ZnWN2 (P6_3/mmc, #194), Mn_{Zn} defect, chemical potential limit: equilibrium with host decomposition phases / r2SCAN with HSE06 band edges (remark: Its formation energy is below zero at every Fermi level, so either the crystal takes up this defect in bulk, or a competing phase that would limit it isn't listed) / formation energy E_f of the defect with charge 0 for a Fermi level at the top of the valence band: -0.11 eV
ilmenite-type CuVO3 (R-3, #148), vanadium antisite on the Cu site, optimal growth conditions for forming the defect / r2SCAN with HSE06 band edges (remark: further charges may be stable) / formation energy E_f of the defect with charge +4 for a Fermi level at the top of the valence band: -2.00 eV / formation energy E_f of the defect with charge +2 for a Fermi level at the top of the valence band: -0.92 eV / formation energy E_f of the defect with charge +1 for a Fermi level at the top of the valence band: 0.07 eV / formation energy E_f of the defect with charge 0 for a Fermi level at the top of the valence band: 1.17 eV